Computed values

| compound | case | theory | remark | electron potential energy in vacuum outside the positive polar surface minus that outside the negative one [eV] |
|---|---|---|---|---|
| free-standing (001) slab of polar orthorhombic (Pca21) Hf0.5Zr0.5O2 with 6 cation layers | polar axis c, Hf and Zr in alternate planes, with 1 HCl taken up on each face per 26 Å² cell, faces named by its polarization as cut | LDA on r2SCAN+rVV10 geometries | not checked against measurements; the film left that phase as it relaxed, and what it became depends on the search; sensitive to the arrangement of H | 0.42 |